* slab model of the monoclinic Hf0.5Zr0.5O2 (001) surface (P21/c, free-standing, 6 cation layers), interleaved Hf and Zr planes, top and bottom surfaces each with 2 HF adsorbed per 27 Å² cell: r2SCAN on r2SCAN+rVV10 geometries (remark: not checked against measurements; sensitive to the arrangement of H) unsigned vacuum potential jump ΔV_vac between opposite faces 0.47 eV
* free-standing ZrO2 slab (parent phase: tetragonal P42/nmc, orientation: (101), cation layers: 6), H2O adsorbed on both surfaces at 2 per 45 Å² each, indexed to lattice parameters 3.6, 3.6 and 5.2 Å: r2SCAN on r2SCAN+rVV10 geometries (remark: not checked against measurements; sensitive to the arrangement of H) unsigned vacuum potential jump ΔV_vac between opposite faces 0.00 eV
* a free-standing (10-11) film of 6 cation layers cut from hexagonal (P-3m1) La2O3, indexed on a 3.9 × 3.9 × 6.1 Å cell, 2×1 cell, with 3 HF taken up on each face per 55 Å² cell: r2SCAN+rVV10 (remark: not checked against measurements; sensitive to the arrangement of H) unsigned vacuum potential jump ΔV_vac between opposite faces 0.01 eV, ionization potential change ΔI compared with the bare slab (bulk valence band top to vacuum level, both faces averaged) 3.90 eV
* a free-standing (100) film of 8 cation layers cut from rock salt (Fm-3m) GaN, 2×2 cell, with 2 HF taken up on each face per 36 Å² cell: r2SCAN on r2SCAN+rVV10 geometries (remark: not checked against measurements; the film left that phase as it relaxed, and what it became depends on the search; sensitive to the arrangement of H) unsigned vacuum potential jump ΔV_vac between opposite faces 0.01 eV